Calculated properties

compound & system & theory & remark & total-energy difference (this phase minus rutile) [meV per formula unit] \\
\hline
α-PbO$_{2}$-structured TiO$_{2}$ with 1 Ti replaced by Dy and 1 O replaced by F in a cell of 16 formula units & stress-free, lowest-energy arrangement identified & LDA & the same calculation in r2SCAN+rVV10 missed its lab check; the rutile cell can't hold a distortion that may lower it; these methods wrongly put other TiO2 phases below rutile; the α-PbO2-type cell's phonons weren't tested & -46.4 \\